formula & symmetry & theory & result \\
\hline
AuPd & P2/m & r²SCAN & ħω_p (intraband, unscreened) 5.68 eV; minimum unscreened plasma energy over polarizations 5.02 eV; energy of the lowest-lying plasmon 23.00 eV; plasmonic quality factor −ε$_{1}$/ε$_{2}$ at 633 nm 0.39; absorptance averaged over the solar spectrum in the opaque limit 36 %; visible transmittance T$_{vis}$ at a film thickness of 10 nm 27 % \\
SnZn$_{3}$Sb$_{3}$ & R$\bar{3}$ & r²SCAN+rVV10 & ħω_p (intraband, unscreened) 3.26 eV; minimum unscreened plasma energy over polarizations 2.39 eV; energy of the lowest-lying plasmon 14.15 eV; absorptance averaged over the solar spectrum in the opaque limit 42 %; visible transmittance T$_{vis}$ at a film thickness of 10 nm 13 %; hyperbolic window width 0.00 eV \\